Simulation summary

Q: What does r2SCAN shifted to the HSE06 gap give for ordered Ga0.5Al0.5As0.5P0.5 [No. 160]?
A: The calculated absorption threshold measured from the band-gap energy is 0.17 eV, the direct absorption edge (α = 10 μm⁻¹) is 3.22 eV, the optical absorption coefficient for vertical transitions at a wavelength of 589 nm is 0.14 per μm and the ideal PCE at 0.5 μm absorber thickness (direct transitions only) is 15.1 %.

Q: What does r2SCAN+U+rVV10 shifted to the HSE06 gap give for Rb2VBr6 [No. 71]?
A: The calculated absorption threshold measured from the band-gap energy is 0.33 eV, the direct absorption edge (α = 10 μm⁻¹) is 2.05 eV, the optical absorption coefficient for vertical transitions at a wavelength of 589 nm is 21 per μm and the ideal PCE at 0.5 μm absorber thickness (direct transitions only) is 22.9 %.

Task: estimate the r2SCAN+U shifted to the HSE06 gap result for Mn2Fe3V(PO4)6 [No. 146].
Answer: calculated absorption threshold measured from the band-gap energy 0.06 eV, direct absorption edge (α = 10 μm⁻¹) 2.70 eV, optical absorption coefficient for vertical transitions at a wavelength of 589 nm 1.2 per μm and ideal PCE at 0.5 μm absorber thickness (direct transitions only) 21.0 %

Task: estimate the r2SCAN shifted to the HSE06 gap result for Li2Ca2IrO6 [No. 12].
Answer: calculated absorption threshold measured from the band-gap energy 0.04 eV, direct absorption edge (α = 10 μm⁻¹) 2.41 eV, optical absorption coefficient for vertical transitions at a wavelength of 589 nm 0.00 per μm and ideal PCE at 0.5 μm absorber thickness (direct transitions only) 14.4 %

Task: estimate the r2SCAN+rVV10 shifted to the HSE06 gap result for Cs3Ac2NpTe6 [No. 12].
Answer: calculated absorption threshold measured from the band-gap energy 0.42 eV, direct absorption edge (α = 10 μm⁻¹) 3.38 eV, optical absorption coefficient for vertical transitions at a wavelength of 589 nm 0.00 per μm and ideal PCE at 0.5 μm absorber thickness (direct transitions only) 11.1 %

Task: estimate the r2SCAN+U shifted to the HSE06 gap result for Bi4CoFe3O12 [No. 1].
Answer: calculated absorption threshold measured from the band-gap energy 0.12 eV, direct absorption edge (α = 10 μm⁻¹) 3.09 eV, optical absorption coefficient for vertical transitions at a wavelength of 589 nm 0.00 per μm and ideal PCE at 0.5 μm absorber thickness (direct transitions only) 7.6 %

Task: estimate the r2SCAN+U shifted to the HSE06 gap result for ZnNiAlO4 [No. 15].
Answer: calculated absorption threshold measured from the band-gap energy 0.27 eV, direct absorption edge (α = 10 μm⁻¹) 2.28 eV, optical absorption coefficient for vertical transitions at a wavelength of 589 nm 0.00 per μm and ideal PCE at 0.5 μm absorber thickness (direct transitions only) 16.1 %

Q: What does r2SCAN+rVV10 shifted to the HSE06 gap give for PtSe2F [No. 2]?
A: The calculated absorption threshold measured from the band-gap energy is 0.65 eV, the direct absorption edge (α = 10 μm⁻¹) is 1.92 eV, the optical absorption coefficient for vertical transitions at a wavelength of 589 nm is 22 per μm and the ideal PCE at 0.5 μm absorber thickness (direct transitions only) is 12.8 %.

Q: What does r2SCAN shifted to the HSE06 gap + SOC give for NaPb2GaBr6 [No. 146]?
A: The calculated absorption threshold measured from the band-gap energy is 0.26 eV, the direct absorption edge (α = 10 μm⁻¹) is 3.33 eV, the optical absorption coefficient for vertical transitions at a wavelength of 589 nm is 0.00 per μm and the ideal PCE at 0.5 μm absorber thickness (direct transitions only) is 11.5 %.

Task: estimate the r2SCAN shifted to the HSE06 gap result for KNiPaS3 [No. 63].
Answer: calculated absorption threshold measured from the band-gap energy 0.05 eV, direct absorption edge (α = 10 μm⁻¹) 1.90 eV and ideal PCE at 0.5 μm absorber thickness (direct transitions only) 29.6 %

Task: estimate the r2SCAN shifted to the HSE06 gap result for Cu2CdGeSe2S2 [No. 42].
Answer: calculated absorption threshold measured from the band-gap energy 0.04 eV, direct absorption edge (α = 10 μm⁻¹) 2.18 eV, optical absorption coefficient for vertical transitions at a wavelength of 589 nm 8.8 per μm and ideal PCE at 0.5 μm absorber thickness (direct transitions only) 31.6 %

Q: What does r2SCAN+rVV10 shifted to the HSE06 gap give for Tl2PbHgBr4 [No. 12]?
A: The calculated absorption threshold measured from the band-gap energy is 0.55 eV, the direct absorption edge (α = 10 μm⁻¹) is 3.31 eV, the optical absorption coefficient for vertical transitions at a wavelength of 589 nm is 0.00 per μm and the ideal PCE at 0.5 μm absorber thickness (direct transitions only) is 5.8 %.

Q: What does r2SCAN+rVV10 shifted to the HSE06 gap give for Na2ErScTe4 [P2/m] (remark: 4f levels left out)?
A: The calculated absorption threshold measured from the band-gap energy is 0.67 eV, the direct absorption edge (α = 10 μm⁻¹) is 2.47 eV, the optical absorption coefficient for vertical transitions at a wavelength of 589 nm is 0.61 per μm and the ideal PCE at 0.5 μm absorber thickness (direct transitions only) is 16.3 %.

Task: estimate the r2SCAN shifted to the HSE06 gap result for AgMnSe2 [Pm].
Answer: calculated absorption threshold measured from the band-gap energy 0.61 eV, direct absorption edge (α = 10 μm⁻¹) 1.57 eV, optical absorption coefficient for vertical transitions at a wavelength of 589 nm 29 per μm and ideal PCE at 0.5 μm absorber thickness (direct transitions only) 12.3 %

Task: estimate the r2SCAN+rVV10 shifted to the HSE06 gap result for Tl5ScS4 [No. 12].
Answer: calculated absorption threshold measured from the band-gap energy 1.28 eV, direct absorption edge (α = 10 μm⁻¹) 2.23 eV, optical absorption coefficient for vertical transitions at a wavelength of 589 nm 2.7 per μm and ideal PCE at 0.5 μm absorber thickness (direct transitions only) 5.8 %

Task: estimate the r2SCAN+rVV10 shifted to the HSE06 gap result for ordered W0.25Mo0.75S2 [No. 187].
Answer: calculated absorption threshold measured from the band-gap energy 0.68 eV, direct absorption edge (α = 10 μm⁻¹) 2.22 eV, optical absorption coefficient for vertical transitions at a wavelength of 589 nm 2.7 per μm and ideal PCE at 0.5 μm absorber thickness (direct transitions only) 13.7 %